First-principles data

| crystal | case | theory | remark | common logarithm of the net per-site reaction rate in s⁻¹ at 250 °C, competition from other reactions ignored | common logarithm of the net per-site reaction rate in s⁻¹ at 400 °C, competition from other reactions ignored | common logarithm of the net per-site reaction rate in s⁻¹ at 550 °C, competition from other reactions ignored |
|---|---|---|---|---|---|---|
| amorphous TiO2 with 4.1 OH per nm² | reaction [C2H3O2]* + MoO2Cl2 → Cl* + [C2H3O2]MoO2Cl* at a full inhibitor layer of acetic acid (bound by AcOH + OH* → C2H3O2* + H2O; 4.1 per nm²), less one molecule per cell,, 1.46 nm² cell, gas at 10 Pa | transition-state theory on optB88-vdW//r²SCAN+rVV10 | not checked against measurements; from a constrained structure, not a true saddle; one patch of a glass that a learned potential made; the product can fall back, so it assumes a further step that takes 1 s; with estimated vibrations | -7.6 | -9.0 | -9.9 |